Calculated properties

| crystal | symmetry | case | method | result | experiment |
|---|---|---|---|---|---|
| beta-NiAs2 | - | - | GGA-PBE | formation energy -0.26 eV per atom | - |
| La2C2Te | C2/m | element: C | r2SCAN, with a core hole | mean C 1s binding energy with a core hole 282.50 eV; range of the C 1s binding energies over the sites 0.00 eV | - |
| LaCo2B2C | I4/mmm | - | r²SCAN | formation energy -0.29 eV per atom | - |
| Ba2Pt(0 1 0) | Pnnm | - | GGA-PBE | surface energy 0.48 J/m² | - |
| PbThTe3 | Pnma | - | r2SCAN+rVV10 | magnetic moment 0.00 μB per atom | - |
| Ba2YAgSi2 | P-4m2 | - | r2SCAN+rVV10 | magnetic moment 0.00 μB per atom | - |
| cubic Li2S | - | - | r²SCAN | density 1.66 g/cm³; energy above competing phases -789 meV/atom; cohesive energy 3.55 eV/atom | density 1.66 g/cm³ (given as specific gravity), cohesive energy 3.59 eV per atom (heats of formation) |
| F/Si3/H at an electron density of 1×10¹³ cm⁻² | - | - | r²SCAN | Stark shift of the gap 26 meV; gate voltage -0.126 V; capacitance-equivalent thickness 1.85 nm | - |